{"formula": "iron interstitial (Fe_i) in the vicinity of the Si(001)–SiO2 interface (structural model 2)", "case": "1.5 Å into the Si from interface 1, bonded to 4 O at charge +2, bonded to 6 Si at charge -2", "xc": "HSE06", "remark": "one site in one model; the defect moves or rebonds away from this site; a charge may be bound only by the small cell", "net spin magnetic moment in charge state +1 [μ_B]": 3, "shortest bond length of the Fe atom, to O, charge state +1 [Å]": 2.021, "IAO partial charge on Fe (charge state +1) [e]": 0.83, "Hirshfeld spin population of the most spin-polarized atom, Fe, charge state +1 [μ_B]": 3.05}
{"formula": "interstitial H near the interface of GeO2 on Ge(111)", "case": "2.2 Å into the amorphous GeO2 from interface 1, bonded to 1 O at charge +1, bonded to 1 O at charge -1", "xc": "HSE06", "remark": "one site in one model; the H stays a proton, with its electrons on the stack's own atoms", "net spin magnetic moment in charge state -1 [μ_B]": 0.00, "shortest bond length of the H atom, to O, charge state -1 [Å]": 0.976, "IAO partial charge on H (charge state -1) [e]": 0.39}
{"formula": "interstitial C near the interface between nitrided SiO2 and the polar faces of 4H-SiC", "case": "5.9 Å into the 4H-SiC from interface 1, the Si face, (0001), of 4H-SiC against nitrided SiO2, bonded to 1 C + 2 Si at charge +2, bonded to 1 C + 3 Si at charge -2", "xc": "HSE06", "remark": "one site in one model; its rebonding leaves an atom further out short of a bond", "net spin magnetic moment in charge state -2 [μ_B]": 0.00, "shortest bond distance from the C atom, to a neighboring C, charge state -2 [Å]": 1.457, "IAO partial charge on C (charge state -2) [e]": -0.99}